DFT results

When a neutral V_Ge center in orthorhombic germanium monoselenide (supercell size: 32 atoms, chemical potential limit: Se-rich) is calculated with MACE-MPA-0 (machine-learned potential) (remark: doubtful: it includes the strain energy of another functional's geometry), the ΔEf is 0.04 eV.
We ran DFT-r2SCAN on a neutral V_Si center (site 2 of 5) in Ge1 N8 Si5 (space group Pm) (28-atom cell, chemical potentials of the pure elements) and found that its ΔEf is 11.96 eV.
We ran PW91 on a neutral C interstitial in TaC (space group P63mc) (32-atom cell, C-rich) (remark: doubtful: it includes the strain energy of another functional's geometry) and found that its ΔEf is 2.08 eV.
We ran PW91 on a neutral V_Zn center (site 1 of 2) in cadmium mercury zinc telluride (CdHg2Zn2Te5) (space group Imm2) (30-atom cell, chemical potentials of the pure elements) (remark: doubtful: it includes the strain energy of another functional's geometry) and found that its ΔEf is 1.86 eV.
We ran DFT (LDA) on a neutral W_Mo center (site 2 of 2) in Mo2 S1 Se7 W2 (space group P3m1) (36-atom cell, chemical potentials of the pure elements) (remark: doubtful: it includes the strain energy of another functional's geometry) and found that its ΔEf is 0.47 eV.
When a neutral V_C center (next to 3 C) in carborundum (space group Cm) (supercell size: 30 atoms, chemical potential limit: Si-rich) is calculated with DFT (LDA) (remark: doubtful: it includes the strain energy of another functional's geometry), the ΔEf is 1.06 eV.
When a neutral Ga_i center in gallium scandium nitride (GaSc5N6) (space group Pm) (24-atom cell, chemical potentials of the pure elements) is calculated with DFT-PBEsol, the ΔEf is 4.12 eV.
When a neutral V_O center (site 4 of 6) in tantalum niobium oxide (Ta3NbO10) (space group Amm2) (28-atom cell, chemical potentials of the pure elements) is calculated with DFT-PBE, the ΔEf is 5.09 eV.
We ran PBE+D3(BJ) on a neutral S_Se center in Mo4 S7 Se1 (space group P3m1) (48-atom cell, chemical potentials of the pure elements) and found that its ΔEf is -0.59 eV.
When a neutral C_i center in niobium antimonide (Nb3Sb) (space group P4_2/mmc) (in-plane strain: -2.4% biaxial, plane: (001), cell size: 32 atoms, μ_Nb at the Nb-rich limit) is calculated with r²SCAN+SOC (remark: doubtful: it includes the strain energy of another functional's geometry), the ΔEf is 2.94 eV.
When a neutral V_Rh center in lithium rhodium hydride (Li4RhH4) (space group I4/m) (36-atom cell, chemical potentials of the pure elements) is calculated with PET-OMat-S (machine-learned potential), the ΔEf is 1.51 eV.
When a neutral In-on-Sc antisite (site 2 of 2) in Sc4InN5 (space group R-3m) (30-atom cell, from the pure elements) is calculated with SCAN (remark: doubtful: it includes the strain energy of another functional's geometry), the ΔEf is 4.92 eV.
When a neutral Ca vacancy (next to 1 Ba, 9 Ca and 2 Sr) in BaSrCa8 (space group P4/m) (30-atom cell, from the pure elements) is calculated with PET-MAD-S 1.6 (machine-learned potential), the ΔEf is 1.01 eV.
When a neutral V_Si center (site 2 of 7) in Ge1 Si7 Ta2 W2 (space group Imm2) (24-atom cell, chemical potentials of the pure elements) is calculated with PET-OMat-S (machine-learned potential), the ΔEf is 2.63 eV.
We ran PET-OMAD-S (machine-learned potential) on a neutral In_Ag center in φ-AgIn2 (supercell size: 24 atoms, chemical potential limit: Ag-rich) and found that its ΔEf is 0.52 eV.
When a neutral Ta_Hf center in hafnium tantalum silicide (HfTaSi2) (space group R-3m) (28-atom cell, chemical potentials of the pure elements) is calculated with PET-OMAD-S (machine-learned potential), the ΔEf is 0.94 eV.